{"compound": "Ta₂NbAsP₂", "space_group": "Cc", "method": "HSE06", "remark": "doubtful: it includes the strain energy of another functional's geometry", "ΔE_mix vs. Fdd2 Nb₃AsP₂ and Fdd2 Ta₃AsP₂ [meV/atom]": -1.753}